[HSE06+rVV10 on r²SCAN+rVV10 geometries] one Rh atom on suspended single-layer 1H-MoTe2 with two vertically aligned Te vacancies, one per face (remark: not checked against measurements; leaving the opening costs more): penetration barrier through the sheet from the most stable site = 0.58 eV
[RPBE on r²SCAN+rVV10 geometries] one Al atom on a suspended graphene membrane with two adjacent carbon atoms missing (remark: not checked against measurements; leaving the opening costs more): penetration barrier through the sheet from the most stable site = 2.80 eV
[r²SCAN+rVV10] one Nb atom on free-standing pristine monolayer GaSe (remark: not checked against measurements; the top is a crossing of two electronic states; the highest hop lies on one face, not in the crossing): penetration barrier through the sheet from the most stable site = 2.41 eV
[rev-vdW-DF2 on r²SCAN+rVV10 geometries] one Nb atom on suspended single-layer 1H-MoS2 with a vacancy cluster of one Mo plus three nearest-neighbour S atoms, cut from the top face (remark: not checked against measurements; leaving the opening costs more): penetration barrier through the sheet from the most stable site = 1.88 eV
[RPBE on r²SCAN+rVV10 geometries] lone rhodium atom on a free-standing one-layer 1T-TiS2 membrane with two S vacancies, one in each face and as near each other as possible (remark: not checked against measurements; the empty opening is metastable; assumes that the spin changes freely): penetration barrier through the sheet from the most stable site = 0.70 eV
[HSE06+rVV10 on r²SCAN+rVV10 geometries] one Ti atom on free-standing pristine monolayer GaS (remark: not checked against measurements; the highest hop lies on one face, not in the crossing; a lower state that displaces an atom of the sheet isn't counted): penetration barrier through the sheet from the most stable site = 0.72 eV
[HSE06+rVV10 on r²SCAN+rVV10 geometries] W adatom on free-standing O-doped 1H-MoSe2 monolayer (one upper-face Se replaced by O) (remark: not checked against measurements; the top is a crossing of two electronic states; a lower state that displaces an atom of the sheet isn't counted): penetration barrier through the sheet from the most stable site = 2.92 eV
[RPBE on rev-vdW-DF2 geometries] one Ir atom on a free-standing pristine NbS2 monolayer with the trigonal prismatic 1H structure (remark: not checked against measurements): penetration barrier through the sheet from the most stable site = 3.17 eV
[HSE06+rVV10 on r²SCAN+rVV10 geometries] one V atom on free-standing pristine monolayer GaSe (remark: not checked against measurements; the highest hop lies on one face, not in the crossing): penetration barrier through the sheet from the most stable site = 1.41 eV
[RPBE on r²SCAN+rVV10 geometries] one Ru atom on an ideal, vacancy-free GaSe ML membrane (freestanding) (remark: not checked against measurements): penetration barrier through the sheet from the most stable site = 3.43 eV
[RPBE on rev-vdW-DF2 geometries] single Ru atom on suspended single-layer 1H-TaS2 with one V_S in the top face (remark: not checked against measurements): penetration barrier through the sheet from the most stable site = 2.06 eV
[rev-vdW-DF2 on r²SCAN+rVV10 geometries] one Fe atom on a free-standing pristine MoTe2 monolayer with the trigonal prismatic 1H structure (remark: not checked against measurements; assumes that the spin changes freely): penetration barrier through the sheet from the most stable site = 3.05 eV
[HSE06+rVV10 on r²SCAN+rVV10 geometries] one Fe atom on an ideal, vacancy-free GaS ML membrane (freestanding) (remark: not checked against measurements): penetration barrier through the sheet from the most stable site = 1.52 eV
[HSE06+rVV10 on r²SCAN+rVV10 geometries] Al single atom on pristine 1T-phase PtS2 monolayer, free-standing (remark: not checked against measurements): penetration barrier through the sheet from the most stable site = 2.87 eV
[HSE06+rVV10 on r²SCAN+rVV10 geometries] isolated Ir atom on defective free-standing ML GaS (one V_S, upper face) (remark: not checked against measurements; the highest hop lies on one face, not in the crossing): penetration barrier through the sheet from the most stable site = 6.07 eV
[HSE06+rVV10 on r²SCAN+rVV10 geometries] isolated Pt atom on defective free-standing ML InSe (one V_Se, upper face) (remark: not checked against measurements): penetration barrier through the sheet from the most stable site = 3.31 eV
[rev-vdW-DF2 on r²SCAN+rVV10 geometries] one Ca atom on free-standing monolayer 1H-MoS2 with one Mo vacancy (remark: not checked against measurements; assumes that the spin changes freely; leaving the opening costs more): penetration barrier through the sheet from the most stable site = 1.68 eV
[RPBE on r²SCAN+rVV10 geometries] single Ta adatom on a free-standing pristine hexagonal SiO2 bilayer (remark: not checked against measurements; a lower path may be missing; assumes that the spin changes freely): penetration barrier through the sheet from the most stable site = 2.99 eV
[r²SCAN+rVV10] single V atom on free-standing ML 1H-MoS2 with a pair of nearest-neighbour vacant S columns (remark: not checked against measurements; assumes that the spin changes freely; leaving the opening costs more): penetration barrier through the sheet from the most stable site = 1.67 eV
[HSE06+rVV10 on r²SCAN+rVV10 geometries] one Ti atom on free-standing monolayer 1T-TiS2 with two S vacancies, one in each face and as close as they can be (remark: not checked against measurements; the empty opening is metastable): penetration barrier through the sheet from the most stable site = 0.99 eV
[r²SCAN+rVV10] one Au atom on an ideal, vacancy-free GaS ML membrane (freestanding) (remark: not checked against measurements): penetration barrier through the sheet from the most stable site = 1.66 eV
[r²SCAN+rVV10] one Al atom on suspended single-layer 1H-WSe2 with a vacancy cluster of one W plus three nearest-neighbour Se atoms, cut from the top face (remark: not checked against measurements; leaving the opening costs more): penetration barrier through the sheet from the most stable site = 1.73 eV
[rev-vdW-DF2 on r²SCAN+rVV10 geometries] single Hf adatom on a free-standing pristine hexagonal SiO2 bilayer (remark: not checked against measurements; assumes that the spin changes freely; a lower state that displaces an atom of the sheet isn't counted): penetration barrier through the sheet from the most stable site = 2.07 eV
[HSE06+rVV10 on r²SCAN+rVV10 geometries] one W atom on free-standing monolayer 1H-WSe2 with a vacancy of one W and three of its Se neighbours (cut from the upper face) (remark: not checked against measurements; leaving the opening costs more): penetration barrier through the sheet from the most stable site = 1.45 eV
[HSE06+rVV10 on r²SCAN+rVV10 geometries] one Y atom on suspended single-layer 1H-MoTe2 with two vertically aligned Te vacancies, one per face (remark: not checked against measurements; leaving the opening costs more): penetration barrier through the sheet from the most stable site = 1.36 eV
[rev-vdW-DF2 on r²SCAN+rVV10 geometries] one Pd atom on an ideal, vacancy-free GaS ML membrane (freestanding) (remark: not checked against measurements): penetration barrier through the sheet from the most stable site = 1.50 eV
[rev-vdW-DF2] Ga adatom on free-standing 1H-TaS2 monolayer with a Ta monovacancy (remark: not checked against measurements): penetration barrier through the sheet from the most stable site = 2.15 eV
[HSE06+rVV10 on r²SCAN+rVV10 geometries] lone iron atom on a free-standing one-layer 1T-TiS2 membrane with two S vacancies, one in each face and as near each other as possible (remark: not checked against measurements; the empty opening is metastable): penetration barrier through the sheet from the most stable site = 1.25 eV
[RPBE on r²SCAN+rVV10 geometries] Hf/1T-SnS2 monolayer with one upper-face S monovacancy (one Hf atom, no substrate) (remark: not checked against measurements; may not be converged; the highest hop lies on one face, not in the crossing; a lower state that displaces an atom of the sheet isn't counted): penetration barrier through the sheet from the most stable site = 3.32 eV
[HSE06+rVV10 on r²SCAN+rVV10 geometries] one Pt atom on suspended single-layer 1H-MoS2 with a vacancy cluster of one Mo plus three nearest-neighbour S atoms, cut from the top face (remark: not checked against measurements; leaving the opening costs more): penetration barrier through the sheet from the most stable site = 2.04 eV
[RPBE on r²SCAN+rVV10 geometries] isolated Sc atom on unsupported graphene with a tetravacancy centred on one C site, its three neighbours also missing (remark: not checked against measurements; leaving the opening costs more): penetration barrier through the sheet from the most stable site = 0.81 eV
[RPBE on r²SCAN+rVV10 geometries] Hf adatom on free-standing 1H-MoSe2 monolayer with a Mo monovacancy (remark: not checked against measurements; leaving the opening costs more): penetration barrier through the sheet from the most stable site = 6.35 eV